Relaxed structures from a DFT study of these cases:
- an In vacancy with added 2 H near the interface of amorphous HfO2 on amorphous In2O3
- an In vacancy near the interface of amorphous HfO2 on amorphous In2O3

They can include metastable forms and reference structures, such as a clean host or a free molecule. Learned potentials proposed many of the starting structures, and made any amorphous part.

A periodic cell (H2Hf40In51O158, charge -1), relaxed in r2SCAN:
251
Lattice="11 0 0 0 11 0 0 0 26.2338" pbc="T T T"
O 10.906 9.508 0.028
Hf 7.725 8.191 0.199
O 5.873 9.513 0.215
Hf 5.506 5.562 0.295
O 9.526 7.169 0.251
O -0.001 4.606 0.415
In 9.855 0.26 0.6
O 1.093 0.847 0.568
O 3.856 6.56 0.592
O 7.752 0.894 0.725
In 1.788 5.761 0.663
O 2.73 3.724 0.992
O 2.839 9.689 1.124
In 5.75 0.389 1.36
In 0.781 2.934 1.413
In 4.412 8.374 1.537
O 3.796 1.309 1.578
O 6.497 7.297 1.685
O 8.693 9.37 1.655
O 9.928 2.002 1.864
In 10.713 8.379 1.941
In 7.956 2.894 2.022
O 5.573 4.683 2.071
O 1.488 7.304 2.166
In 2.155 0.164 2.454
O 6.112 2.07 2.608
In 4.196 3.129 2.667
O 1.028 4.787 2.884
O 8.247 4.743 3.038
O 5.649 10.14 3.119
O 0.229 10.207 3.12
O 1.389 1.967 3.284
In 7.507 9.147 3.319
In 6.492 5.969 3.457
O 4.286 7.529 3.492
In 10.159 5.346 3.612
O 9.927 7.45 3.711
In 10.302 1.401 3.887
In 2.385 6.487 3.853
O 8.27 1.991 4.046
O 3.502 4.57 4.166
In 6.355 0.956 4.507
O 2.736 10.539 4.465
O 4.324 2.069 4.577
O 7.122 7.598 4.561
O 10.437 3.417 4.709
In 1.585 3.626 4.653
O 7.951 10.433 4.877
In 4.314 9.055 4.981
In 0.877 9.639 5.12
O 6.427 5.025 5.405
O 2.298 8.057 5.388
In 8.324 3.57 5.485
O 1.271 5.595 5.586
O 10.716 0.467 5.684
O 9.26 5.474 5.701
In 8.944 7.5 5.663
In 4.814 3.727 5.79
O 5.16 10.81 6.017
In 3.233 0.903 6.057
O 6.698 2.404 6.156
O 1.829 2.562 6.43
O 10.39 8.848 6.455
In 9.015 10.522 6.632
O 4.708 7.989 6.787
In 10.788 4.888 7.048
In 2.646 6.705 7.062
O 4.189 5.188 7.225
In 6.038 6.298 7.157
O 7.636 7.821 7.278
O 4.24 2.331 7.416
O 9.671 3.027 7.382
O 1.906 10.849 7.448
In 0.35 1.52 7.523
In 6.007 1.26 7.738
O 7.463 10.734 8.024
O 1.602 4.978 8.162
In 5.913 9.18 8.202
O 10.159 6.411 8.35
O 10.173 10.989 8.39
In 2.971 3.531 8.526
O 7.345 4.967 8.558
In 0.308 9.106 8.569
O 1.732 7.628 8.664
O 4.688 10.86 8.832
In 8.308 6.963 9.132
O 5.965 7.274 9.159
O 1.54 2.063 9.344
In 8.708 3.333 9.301
In 2.672 0.221 9.458
O 6.614 2.235 9.527
O 9.55 8.723 9.714
In 0.733 5.952 9.8
O 10.479 4.213 9.929
In 8.699 10.668 10.034
In 6.038 4.364 10.134
O 4.039 4.047 10.205
O 1.355 9.907 10.337
O 6.613 9.705 10.385
O 9.344 1.674 10.592
In 5.66 0.575 10.693
In 0.377 2.779 11.117
O 3.697 0.847 11.212
O 7.935 7.102 11.214
O 3.616 7.317 11.24
In 5.738 7.789 11.207
O 7.828 4.076 11.252
O 1.633 4.733 11.532
O 0.457 7.147 11.497
In 2.043 8.544 11.72
O 5.751 5.704 11.784
In 9.639 8.184 11.859
In 3.645 5.317 11.968
O 8.927 10.127 12.11
O 6.728 0.944 12.386
In 8.264 2.375 12.362
O 1.206 1.748 12.783
In 3.26 2.007 12.847
O 10.172 3.556 12.846
In 7.733 5.613 12.755
In 0.21 5.439 13.032
O 4.405 3.638 13.143
O 5.761 8.666 13.145
H 10.6 9.963 13.158
O 9.495 6.687 13.428
O 0.108 9.158 13.361
In 7.234 10.12 13.356
O 3.009 9.05 13.479
O 9.259 1.447 14.028
H 9.494 0.513 14.09
O 7.176 3.352 14.077
O 3.984 6.065 14.169
O 1.405 4.112 14.341
O 3.658 0.913 14.541
Hf 0.174 2.556 14.536
O 6.803 5.886 14.592
In 2.047 10.443 14.639
O 0.812 6.591 14.722
Hf 4.414 8.102 14.695
Hf 5.376 4.287 14.805
O 8.596 9.106 14.811
O 6.881 0.338 15.157
O 0.466 0.587 15.228
Hf 10.41 8.046 15.199
Hf 2.392 5.537 15.526
Hf 7.9 2.216 15.642
O 9.627 3.559 15.606
O 6.041 8.34 15.821
O 1.153 8.904 15.757
O 3.558 3.866 15.92
O 3.75 9.768 16.036
Hf 4.85 0.572 16.167
O 5.874 2.625 16.237
O 9.264 6.514 16.296
O 3.304 7.219 16.318
Hf 7.143 6.835 16.408
Hf 8.058 10.08 16.542
O 9.102 0.833 16.602
O 0.867 2.533 16.62
O 5.669 5.375 16.697
O 10.023 9.382 16.94
Hf 9.404 4.702 17.242
Hf 0.102 0.793 17.349
O 1.74 5.105 17.39
Hf 2.287 8.606 17.358
O 8.006 3.233 17.484
O 6.187 10.676 17.465
O 3.624 1.174 17.597
Hf 2.551 3.156 17.635
O 7.78 8.365 17.756
Hf 6.218 4.014 17.995
O 1.469 10.432 17.965
O 0.68 7.529 18.14
O 7.642 5.624 18.224
O 4.39 3.438 18.559
O 10.597 4.48 18.78
Hf 9.957 8.632 18.838
O 8.448 10.385 18.825
O 10.075 1.58 19.026
O 1.5 1.711 18.955
Hf 6.542 9.682 19.134
O 3.195 9.061 19.209
Hf 2.907 0.183 19.381
Hf 1.204 5.86 19.356
O 5.821 7.85 19.408
O 2.118 3.925 19.64
O 3.153 6.265 19.609
O 9.069 7.191 19.892
O 4.959 10.777 19.899
Hf 0.232 2.954 20.114
O 6.122 4.497 20.076
Hf 7.149 6.414 20.189
O 10.483 9.921 20.276
Hf 8.943 0.618 20.409
Hf 4.074 3.699 20.52
Hf 4.021 7.677 20.534
O 7.204 1.817 20.584
O 0.506 7.458 20.656
O 3.648 1.733 20.802
O 7.166 10.257 21.066
O 0.281 4.947 21.186
O 1.931 10.762 21.217
O 9.581 2.514 21.328
O 8.417 5.158 21.298
Hf 5.622 0.801 21.529
O 5.49 6.657 21.542
Hf 7.449 3.502 21.822
Hf 9.896 6.555 21.837
Hf 0.852 9.12 21.753
O 1.087 2.497 21.993
O 3.196 4.746 21.992
O 7.813 7.624 21.973
O 5.374 2.877 22.141
O 2.784 8.061 22.075
O 9.322 0.149 22.362
O 10.02 8.546 22.652
O 4.266 10.938 22.724
Hf 2.48 1.084 22.818
Hf 8.052 9.58 22.873
Hf 1.315 4.473 23.021
O 6.478 4.78 23.223
O 0.62 6.472 23.243
Hf 10.243 1.808 23.262
Hf 6.544 6.798 23.381
O 6.795 0.326 23.515
O 8.217 2.772 23.489
Hf 4.449 4.417 23.615
O 6.186 8.83 23.644
O 0.818 0.608 23.798
O 3.006 2.835 23.82
O 1.168 9.042 23.843
O 9.158 6.311 23.884
O 10.749 3.679 24.005
O 4.612 6.438 24.046
Hf 2.648 7.318 24.04
O 2.513 5.247 24.497
Hf 5.054 10.315 24.53
Hf 10.485 7.89 24.694
O 8.609 9.055 24.802
O 3.151 0.441 24.864
O 3.549 8.932 24.9
O 9.383 1.132 24.999
Hf 7.457 1.786 25.089
In 9.414 4.792 25.334
O 4.971 3.921 25.523
O 6.903 6.585 25.453
O 5.499 1.167 25.561
O 1.297 7.388 25.633
Hf 1.824 10.086 25.579
In 3.548 2.261 25.872
O 7.884 3.594 26.166

A periodic cell (H2Hf40In51O158, net moment 1 μB), relaxed in r2SCAN:
251
Lattice="11 0 0 0 11 0 0 0 26.2338" pbc="T T T"
O 10.893 9.498 0.011
O 9.534 7.14 0.239
Hf 7.725 8.15 0.191
Hf 5.65 5.452 0.331
O 5.85 9.461 0.262
O 0.01 4.592 0.433
In 1.849 5.702 0.528
O 3.953 6.424 0.518
In 9.844 0.243 0.606
O 1.083 0.83 0.572
O 7.742 0.894 0.737
O 2.741 3.684 0.994
O 2.814 9.664 1.109
In 5.748 0.335 1.392
In 0.789 2.917 1.42
In 4.332 8.272 1.392
O 3.801 1.27 1.596
O 6.573 7.161 1.647
O 8.694 9.345 1.641
O 9.931 1.987 1.879
In 10.752 8.311 1.879
In 7.948 2.849 2.045
O 5.611 4.584 2.115
O 1.543 7.226 2.067
In 2.151 0.138 2.444
O 6.124 2.001 2.651
In 4.213 3.054 2.706
O 1.047 4.74 2.921
O 8.261 4.671 3.111
O 0.24 10.156 3.072
O 5.668 10.136 3.215
O 1.405 1.939 3.289
In 7.523 9.126 3.302
O 4.3 7.454 3.37
In 6.492 5.923 3.467
In 10.18 5.312 3.616
O 10.014 7.428 3.7
In 2.393 6.403 3.777
In 10.327 1.388 3.894
O 8.29 1.93 4.078
O 3.534 4.482 4.191
O 7.157 7.559 4.515
O 2.744 10.51 4.469
In 6.391 0.895 4.551
O 4.384 1.96 4.646
O 10.451 3.383 4.749
In 1.596 3.583 4.677
In 4.292 8.988 4.837
O 7.961 10.364 4.912
In 0.864 9.556 5.032
O 2.295 7.998 5.278
O 6.437 4.973 5.421
In 8.331 3.562 5.461
O 1.302 5.558 5.588
In 8.974 7.498 5.625
O 10.793 0.443 5.674
O 9.276 5.471 5.692
In 4.835 3.656 5.826
In 3.258 0.824 6.098
O 5.174 10.631 6.134
O 6.73 2.357 6.192
O 1.902 2.532 6.443
O 10.42 8.837 6.445
O 4.674 7.836 6.622
In 9.079 10.53 6.616
In 2.662 6.664 6.999
In 10.791 4.914 7.051
In 6.057 6.256 7.164
O 7.622 7.826 7.195
O 4.213 5.116 7.265
O 9.687 3.054 7.421
In 0.398 1.559 7.527
O 4.263 2.242 7.488
O 1.973 10.835 7.535
In 6.076 1.283 7.829
In 5.849 9.242 7.81
O 7.512 10.723 8.027
O 1.603 4.969 8.165
O 10.236 0.032 8.353
O 10.137 6.42 8.359
In 3.002 3.543 8.536
In 0.415 9.168 8.545
O 7.302 5.073 8.602
O 1.759 7.622 8.597
O 4.843 10.806 8.988
In 8.308 7.104 9.096
O 5.982 7.584 9.114
In 8.744 3.432 9.333
O 1.57 2.082 9.36
In 2.758 0.259 9.504
O 6.677 2.291 9.575
O 9.62 8.801 9.691
In 0.752 5.997 9.783
In 8.799 10.772 9.943
O 10.503 4.271 9.982
O 4.048 4.063 10.228
In 6.042 4.382 10.175
O 1.41 9.94 10.338
O 9.378 1.73 10.608
O 6.853 9.888 10.646
In 5.712 0.71 10.796
In 0.42 2.816 11.124
O 3.735 0.943 11.242
O 7.922 7.175 11.174
O 3.606 7.361 11.226
In 5.716 7.853 11.174
O 7.84 4.134 11.275
O 1.648 4.769 11.541
O 0.462 7.179 11.487
O 5.749 5.781 11.749
In 2.038 8.578 11.746
In 9.638 8.225 11.827
In 3.646 5.37 11.978
O 8.754 10.135 12.024
In 8.299 2.442 12.396
O 6.717 1.071 12.512
In 7.711 5.702 12.747
O 1.218 1.763 12.79
In 3.257 2.091 12.885
O 10.184 3.574 12.858
In 0.201 5.47 13.021
O 4.448 3.694 13.132
O 5.727 8.714 13.111
O 0.033 9.168 13.293
H 10.716 10.082 13.284
O 9.482 6.732 13.402
In 7.163 10.185 13.414
O 2.995 9.109 13.492
O 9.263 1.468 14.055
O 7.205 3.427 14.117
H 9.502 0.549 14.234
O 3.959 6.11 14.151
O 1.419 4.134 14.322
Hf 0.179 2.583 14.542
O 3.686 0.981 14.561
O 6.76 5.96 14.575
O 0.782 6.609 14.725
Hf 4.402 8.138 14.69
In 2.097 10.519 14.69
Hf 5.385 4.33 14.817
O 8.601 9.199 14.787
O 6.872 0.388 15.198
O 0.444 0.597 15.208
Hf 10.389 8.081 15.191
Hf 2.381 5.564 15.517
O 9.649 3.592 15.627
Hf 7.905 2.262 15.661
O 1.139 8.943 15.716
O 6.047 8.404 15.788
O 3.559 3.905 15.914
O 3.75 9.811 16.04
Hf 4.865 0.619 16.196
O 5.875 2.665 16.254
O 9.229 6.556 16.272
O 3.294 7.255 16.303
Hf 7.12 6.882 16.411
O 9.104 0.867 16.615
O 0.893 2.539 16.599
Hf 8.057 10.117 16.558
O 5.664 5.414 16.698
O 10.011 9.39 16.936
Hf 9.396 4.751 17.243
Hf 2.255 8.63 17.338
Hf 0.097 0.833 17.359
O 1.729 5.127 17.379
O 8.011 3.275 17.494
O 6.189 10.716 17.492
O 3.627 1.209 17.618
Hf 2.552 3.187 17.637
O 7.763 8.399 17.746
O 1.458 10.463 17.942
Hf 6.216 4.05 18
O 0.665 7.543 18.11
O 7.633 5.662 18.222
O 4.385 3.48 18.555
O 10.59 4.503 18.773
Hf 9.957 8.655 18.845
O 8.453 10.4 18.833
O 1.486 1.737 18.95
O 10.063 1.605 19.035
Hf 6.543 9.698 19.145
O 3.17 9.088 19.176
Hf 1.198 5.879 19.343
Hf 2.897 0.204 19.377
O 5.812 7.867 19.37
O 2.111 3.947 19.637
O 3.142 6.289 19.589
O 9.045 7.232 19.893
O 4.942 10.764 19.92
Hf 0.22 2.978 20.118
O 6.122 4.508 20.079
Hf 7.138 6.433 20.186
O 10.487 9.954 20.274
Hf 8.937 0.636 20.422
Hf 4.07 3.716 20.519
Hf 4.01 7.713 20.492
O 7.196 1.831 20.594
O 0.481 7.482 20.618
O 3.651 1.749 20.789
O 7.164 10.274 21.076
O 0.269 4.96 21.181
O 1.924 10.79 21.213
O 9.57 2.531 21.343
O 8.416 5.172 21.282
Hf 5.612 0.817 21.53
O 5.474 6.688 21.495
Hf 0.846 9.138 21.732
Hf 7.445 3.522 21.827
Hf 9.891 6.565 21.826
O 1.079 2.512 21.992
O 3.182 4.752 21.993
O 7.8 7.63 21.987
O 2.776 8.106 22.032
O 5.364 2.892 22.146
O 9.316 0.164 22.377
O 10.015 8.557 22.638
O 4.26 10.96 22.736
Hf 2.465 1.098 22.821
Hf 8.051 9.589 22.881
Hf 1.307 4.48 23.011
O 6.458 4.811 23.199
O 0.666 6.504 23.192
Hf 10.23 1.827 23.278
Hf 6.471 6.832 23.35
O 6.791 0.35 23.538
O 8.2 2.805 23.514
Hf 4.44 4.419 23.613
O 6.173 8.86 23.647
O 0.807 0.633 23.814
O 3.002 2.841 23.822
O 1.165 9.071 23.817
O 9.235 6.302 23.883
O 4.549 6.462 23.935
O 10.751 3.695 24.014
Hf 2.631 7.335 23.984
O 2.491 5.249 24.517
Hf 5.038 10.328 24.53
Hf 10.487 7.892 24.668
O 8.606 9.043 24.799
O 3.141 0.443 24.869
O 3.542 8.925 24.904
O 9.367 1.164 25.023
Hf 7.436 1.796 25.098
In 9.418 4.799 25.355
O 6.896 6.577 25.395
O 5.002 3.885 25.498
O 5.494 1.136 25.599
O 1.301 7.401 25.602
Hf 1.803 10.09 25.563
In 3.56 2.248 25.876
O 7.828 3.654 26.207

A periodic cell (H2Hf40In51O158, charge -1), relaxed in r2SCAN:
251
Lattice="11 0 0 0 11 0 0 0 26.2338" pbc="T T T"
O 10.905 9.506 0.02
O 9.527 7.156 0.231
Hf 7.725 8.19 0.189
O 5.878 9.509 0.206
Hf 5.527 5.552 0.301
O 0.016 4.61 0.407
In 9.861 0.261 0.597
O 1.094 0.841 0.567
In 1.806 5.764 0.636
O 3.878 6.554 0.585
O 7.755 0.897 0.725
O 2.739 3.724 0.987
O 2.849 9.682 1.117
In 5.754 0.384 1.359
In 0.788 2.939 1.415
In 4.422 8.368 1.542
O 3.799 1.306 1.575
O 8.698 9.359 1.647
O 6.508 7.285 1.678
O 9.934 2.005 1.861
In 10.719 8.367 1.932
In 7.959 2.893 2.025
O 5.585 4.67 2.075
O 1.498 7.293 2.153
In 2.16 0.157 2.449
O 6.118 2.061 2.609
In 4.201 3.122 2.667
O 1.035 4.777 2.885
O 8.26 4.75 3.017
O 5.653 10.122 3.106
O 0.235 10.195 3.106
O 1.396 1.96 3.279
In 7.513 9.136 3.312
In 6.504 5.959 3.459
O 4.294 7.518 3.494
In 10.168 5.335 3.615
O 9.944 7.442 3.711
In 2.39 6.475 3.845
In 10.308 1.4 3.882
O 8.275 1.993 4.046
O 3.513 4.561 4.165
In 6.36 0.946 4.506
O 2.74 10.526 4.457
O 4.33 2.057 4.574
O 7.135 7.59 4.556
O 10.446 3.408 4.709
In 1.595 3.618 4.651
O 7.957 10.431 4.862
In 4.32 9.039 4.989
In 0.881 9.625 5.102
O 6.441 5.008 5.405
O 2.307 8.047 5.386
In 8.334 3.553 5.502
O 1.279 5.588 5.582
O 10.725 0.455 5.672
O 9.27 5.458 5.702
In 8.954 7.484 5.663
In 4.827 3.71 5.789
In 3.236 0.892 6.048
O 5.162 10.796 6.01
O 6.703 2.383 6.161
O 1.837 2.554 6.425
O 10.399 8.84 6.444
In 9.021 10.512 6.618
O 4.715 7.97 6.802
In 10.8 4.869 7.05
In 2.659 6.697 7.06
O 4.201 5.171 7.221
In 6.05 6.276 7.168
O 7.644 7.796 7.275
O 4.245 2.31 7.414
O 9.675 3.007 7.37
O 1.915 10.843 7.445
In 0.36 1.507 7.515
In 6.009 1.234 7.742
O 7.471 10.71 8.013
O 1.623 4.978 8.151
In 5.926 9.152 8.226
O 10.183 6.418 8.327
O 10.181 10.976 8.374
In 2.991 3.531 8.519
O 7.359 4.937 8.553
In 0.318 9.096 8.552
O 1.755 7.627 8.672
O 4.697 10.841 8.845
In 8.326 6.932 9.125
O 6.001 7.245 9.176
O 1.555 2.065 9.334
In 8.714 3.301 9.295
In 2.685 0.228 9.451
O 6.625 2.197 9.528
O 9.56 8.704 9.698
In 0.744 5.952 9.784
O 10.495 4.208 9.871
In 8.71 10.653 10.013
O 4.068 4.03 10.197
In 6.069 4.338 10.152
O 1.364 9.909 10.319
O 6.629 9.686 10.377
O 9.38 1.656 10.575
In 5.664 0.551 10.714
In 0.386 2.797 11.089
O 3.694 0.833 11.229
O 7.853 4.025 11.244
O 7.979 7.031 11.216
O 3.683 7.303 11.204
In 5.812 7.766 11.242
O 1.656 4.749 11.496
O 0.484 7.165 11.489
In 2.109 8.528 11.639
O 5.786 5.674 11.811
In 9.647 8.165 11.841
In 3.672 5.31 11.943
O 8.936 10.098 12.076
O 6.729 0.947 12.399
In 8.315 2.332 12.367
O 1.174 1.763 12.775
In 3.228 2.022 12.844
O 10.189 3.651 12.791
In 7.778 5.54 12.797
In 0.251 5.487 13.012
O 4.387 3.635 13.143
H 10.49 9.967 13.082
O 5.807 8.702 13.164
O 9.516 6.719 13.449
O 3.024 8.989 13.438
O 0.077 9.245 13.393
In 7.311 10.164 13.393
O 9.229 1.562 14.059
O 7.182 3.514 14.05
O 3.984 6.066 14.157
O 1.369 4.138 14.329
Hf 0.073 2.596 14.471
O 3.567 0.923 14.555
O 6.782 6.008 14.58
In 2.08 10.388 14.586
O 0.831 6.639 14.703
Hf 4.453 8.095 14.68
H 10.578 0.052 14.758
Hf 5.37 4.348 14.782
O 8.591 9.116 14.865
O 0.346 0.497 15.149
O 6.873 0.37 15.171
Hf 10.404 8.046 15.188
Hf 2.376 5.542 15.51
Hf 7.944 2.259 15.55
O 9.681 3.661 15.63
O 1.14 8.937 15.751
O 3.542 3.881 15.91
O 6.016 8.383 15.88
O 3.75 9.776 15.995
Hf 4.858 0.607 16.149
O 5.861 2.652 16.171
O 9.275 6.574 16.317
O 3.292 7.224 16.305
Hf 7.141 6.886 16.403
O 0.934 2.367 16.512
O 9.103 0.905 16.623
Hf 8.062 10.154 16.566
O 5.664 5.406 16.674
O 10.057 9.517 16.973
Hf 9.386 4.753 17.262
Hf 2.294 8.62 17.339
Hf 0.061 0.786 17.439
O 7.995 3.278 17.435
O 1.685 5.077 17.358
O 6.164 10.704 17.471
O 3.644 1.181 17.605
Hf 2.538 3.148 17.597
O 7.825 8.414 17.761
Hf 6.203 4.029 17.955
O 1.496 10.454 17.951
O 0.671 7.544 18.114
O 7.616 5.659 18.213
O 4.372 3.455 18.529
O 10.585 4.477 18.786
Hf 9.943 8.645 18.819
O 8.421 10.443 18.83
O 1.477 1.725 18.945
O 10.064 1.599 19.053
Hf 6.533 9.704 19.134
O 3.202 9.074 19.188
Hf 1.195 5.868 19.338
Hf 2.913 0.196 19.372
O 5.825 7.863 19.386
O 2.111 3.936 19.622
O 3.143 6.279 19.574
O 9.065 7.194 19.882
O 4.951 10.779 19.915
Hf 0.232 2.975 20.13
O 6.114 4.498 20.051
Hf 7.142 6.419 20.175
O 10.475 9.931 20.254
Hf 8.92 0.637 20.432
Hf 4.067 3.712 20.496
Hf 4.018 7.685 20.508
O 7.195 1.83 20.592
O 0.503 7.464 20.636
O 3.645 1.748 20.788
O 7.162 10.271 21.07
O 0.28 4.957 21.18
O 1.923 10.777 21.207
O 9.573 2.529 21.339
O 8.41 5.167 21.288
Hf 5.613 0.815 21.537
O 5.483 6.665 21.517
Hf 0.849 9.128 21.735
Hf 7.441 3.516 21.823
Hf 9.89 6.565 21.824
O 1.086 2.511 21.995
O 3.189 4.752 21.979
O 7.807 7.633 21.966
O 2.783 8.076 22.047
O 5.364 2.892 22.137
O 9.322 0.155 22.371
O 10.018 8.555 22.636
O 4.257 10.952 22.725
Hf 2.471 1.091 22.819
Hf 8.048 9.585 22.872
Hf 1.312 4.485 23.02
O 6.472 4.794 23.214
O 0.629 6.489 23.227
Hf 10.236 1.824 23.271
Hf 6.526 6.812 23.366
O 6.789 0.337 23.515
O 8.204 2.78 23.49
Hf 4.443 4.423 23.603
O 6.182 8.842 23.637
O 0.811 0.625 23.8
O 3.003 2.842 23.818
O 1.168 9.058 23.824
O 9.172 6.318 23.873
O 10.743 3.697 24.003
O 4.596 6.452 24.007
Hf 2.645 7.33 24.015
O 2.51 5.258 24.495
Hf 5.051 10.323 24.529
Hf 10.488 7.898 24.678
O 8.612 9.059 24.795
O 3.146 0.444 24.866
O 3.548 8.937 24.884
O 9.379 1.147 25.004
Hf 7.454 1.798 25.094
In 9.416 4.819 25.347
O 6.896 6.59 25.436
O 4.974 3.928 25.509
O 5.498 1.171 25.564
O 1.305 7.406 25.62
Hf 1.826 10.079 25.579
In 3.552 2.264 25.868
O 7.88 3.611 26.169

A periodic cell (H2Hf40In51O158, charge +4, net moment 1 μB), relaxed in r2SCAN:
251
Lattice="11 0 0 0 11 0 0 0 26.2338" pbc="T T T"
O 10.87 9.52 0.001
Hf 5.479 5.533 0.223
Hf 7.715 8.183 0.205
O 5.824 9.524 0.248
O 9.511 7.195 0.272
O 10.94 4.59 0.394
O 3.807 6.501 0.546
In 9.819 0.262 0.631
O 1.058 0.86 0.564
In 1.746 5.709 0.598
O 7.716 0.904 0.745
O 2.691 3.705 0.986
O 2.762 9.692 1.129
In 5.718 0.39 1.386
In 0.736 2.923 1.382
In 4.315 8.34 1.385
O 3.773 1.308 1.591
O 6.446 7.309 1.63
O 8.656 9.398 1.657
O 9.896 2.014 1.897
In 10.704 8.389 1.878
In 7.922 2.888 1.98
O 5.567 4.666 2.006
O 1.439 7.255 2.107
In 2.122 0.193 2.444
O 6.098 2.081 2.63
In 4.2 3.128 2.643
O 0.946 4.751 2.873
O 8.205 4.721 3.127
O 0.206 10.219 3.079
O 1.333 1.98 3.303
In 7.477 9.217 3.315
O 5.633 10.234 3.258
In 6.36 6.052 3.355
O 4.282 7.522 3.397
In 10.136 5.433 3.573
O 9.91 7.524 3.685
In 2.388 6.483 3.756
In 10.287 1.475 3.933
O 8.258 1.992 4.049
O 3.483 4.558 4.119
O 7.036 7.634 4.524
O 2.725 10.595 4.492
In 6.368 0.99 4.553
O 4.362 2.045 4.614
In 1.573 3.643 4.608
In 4.279 9.092 4.847
O 10.393 3.506 4.902
In 0.835 9.634 5.015
O 7.934 10.421 4.967
In 8.157 3.765 5.213
O 6.313 5.067 5.27
O 2.291 8.087 5.277
O 1.253 5.65 5.507
In 8.899 7.655 5.573
O 10.777 0.532 5.715
O 9.156 5.616 5.703
In 4.754 3.743 5.785
In 3.264 0.941 6.082
O 6.721 2.512 6.168
O 5.173 10.77 6.178
O 1.919 2.666 6.426
O 10.403 8.913 6.462
O 4.645 8.03 6.74
In 9.062 10.632 6.661
In 10.749 4.881 6.845
In 6.033 6.445 6.866
In 2.605 6.735 6.927
O 4.144 5.263 7.156
O 7.561 8.048 7.162
In 0.433 1.675 7.535
O 4.272 2.372 7.489
O 2.003 10.97 7.553
O 9.893 3.154 7.734
In 5.845 9.509 7.816
In 6.156 1.536 7.894
O 1.495 5.069 8.123
O 7.578 10.946 8.176
O 10.277 0.141 8.383
In 2.992 3.715 8.48
O 7.001 5.585 8.524
O 1.651 7.72 8.491
In 0.53 9.425 8.454
O 9.786 5.925 8.598
In 8.213 7.339 9.067
O 4.926 0.123 9.158
O 1.598 2.213 9.388
In 2.845 0.455 9.498
O 6.398 8.51 9.503
In 9.261 3.922 9.554
In 0.62 6.261 9.592
O 9.78 8.783 9.626
O 6.683 2.506 9.651
In 6.147 4.526 10.046
In 8.921 10.938 9.979
O 4.134 4.124 10.149
O 1.575 10.021 10.248
O 9.62 1.891 10.664
O 10.942 4.576 10.665
In 5.46 1.334 10.901
O 3.671 7.21 11.041
O 8 4.245 11.23
O 8.027 7.192 11.225
In 5.712 7.815 11.245
In 0.62 2.636 11.271
O 3.52 1.18 11.402
O 0.635 7.179 11.519
In 2.247 8.58 11.512
O 5.866 5.789 11.737
In 9.736 8.239 11.744
O 8.733 10.07 11.862
In 3.805 5.295 11.959
O 6.919 0.948 12.21
O 2.065 4.165 12.212
In 8.367 2.481 12.37
In 0.258 5.35 12.754
In 7.808 5.754 12.752
O 0.739 9.838 12.937
O 10.2 3.514 12.959
O 4.813 3.608 13.011
In 3.176 2.417 13.085
O 5.756 8.729 13.095
O 1.228 1.664 13.16
O 3.091 9.04 13.346
In 7.23 10.16 13.331
O 9.676 6.68 13.424
O 10.637 9.354 13.49
H 9.557 0.468 13.818
O 9.311 1.379 14.023
O 7.28 3.244 14.138
O 3.988 6.048 14.111
In 2.251 10.625 14.399
O 3.81 1.004 14.498
Hf 0.076 2.644 14.628
O 0.931 4.535 14.649
O 6.855 5.823 14.579
Hf 4.363 8.06 14.653
Hf 5.512 4.187 14.792
O 8.467 8.964 14.788
O 1.07 7.104 14.861
O 6.9 0.256 15.145
H 10.821 10.614 15.091
Hf 10.111 7.842 15.262
O 0.471 0.277 15.362
O 1.13 8.47 15.452
Hf 2.488 5.466 15.568
Hf 7.896 2.092 15.709
O 3.511 3.738 15.698
O 9.549 3.428 15.752
O 5.947 8.28 15.77
O 3.603 9.771 15.944
Hf 4.864 0.554 16.196
O 5.861 2.535 16.235
O 9.166 6.369 16.284
O 3.333 7.2 16.313
Hf 7.022 6.782 16.438
O 0.957 2.356 16.527
O 9.155 0.708 16.608
Hf 8.039 9.991 16.564
O 5.615 5.279 16.678
O 9.995 9.156 16.885
Hf 9.29 4.61 17.354
O 1.889 5.013 17.414
Hf 2.328 8.572 17.372
Hf 0.096 0.78 17.497
O 6.2 10.648 17.468
O 3.603 1.089 17.608
O 7.938 3.097 17.587
Hf 2.547 3.052 17.674
O 7.651 8.3 17.689
O 1.382 10.306 17.935
Hf 6.186 3.955 18.044
O 0.755 7.442 18.069
O 7.583 5.564 18.239
O 4.362 3.369 18.533
O 10.641 4.425 18.726
O 8.498 10.266 18.808
O 1.474 1.643 18.943
Hf 10.081 8.57 18.915
O 10.033 1.584 19.047
O 3.216 8.99 19.137
Hf 6.552 9.614 19.145
Hf 1.245 5.802 19.35
Hf 2.924 0.111 19.427
O 5.806 7.799 19.413
O 2.111 3.842 19.643
O 3.175 6.201 19.632
O 9.025 7.202 19.858
O 4.945 10.676 19.92
O 6.071 4.46 20.083
Hf 0.209 2.93 20.167
Hf 7.118 6.381 20.237
O 10.523 9.936 20.289
Hf 8.91 0.57 20.427
Hf 4.063 3.649 20.529
O 7.185 1.777 20.58
O 0.453 7.469 20.555
Hf 4.026 7.628 20.56
O 3.65 1.668 20.766
O 7.182 10.22 21.042
O 0.28 4.919 21.146
O 1.945 10.704 21.209
O 9.559 2.474 21.346
O 8.424 5.106 21.257
Hf 5.617 0.752 21.547
O 5.463 6.627 21.561
Hf 7.444 3.46 21.83
Hf 9.878 6.523 21.83
Hf 0.853 9.079 21.774
O 1.08 2.451 21.984
O 3.187 4.705 21.978
O 7.795 7.567 21.97
O 5.352 2.83 22.139
O 2.758 8.023 22.065
O 9.295 0.116 22.367
O 9.999 8.514 22.63
O 4.238 10.902 22.723
Hf 2.471 1.056 22.832
Hf 8.031 9.546 22.879
Hf 1.308 4.447 23.017
O 6.47 4.757 23.193
O 0.616 6.457 23.178
Hf 10.221 1.763 23.288
Hf 6.536 6.773 23.413
O 6.763 0.305 23.486
O 8.206 2.759 23.506
Hf 4.442 4.377 23.598
O 6.162 8.805 23.645
O 0.807 0.564 23.806
O 2.977 2.814 23.808
O 1.155 9.015 23.84
O 9.158 6.282 23.873
O 10.743 3.645 23.982
O 4.614 6.39 24.086
Hf 2.632 7.297 24.053
O 2.488 5.226 24.486
Hf 5.028 10.299 24.534
Hf 10.456 7.872 24.686
O 8.583 9.027 24.787
O 3.135 0.428 24.861
O 3.524 8.905 24.939
O 9.349 1.102 25.012
Hf 7.421 1.764 25.092
In 9.379 4.729 25.282
O 6.923 6.554 25.449
O 4.955 3.867 25.494
O 5.477 1.135 25.563
O 1.249 7.348 25.606
Hf 1.776 10.102 25.562
In 3.519 2.246 25.869
O 7.841 3.583 26.154
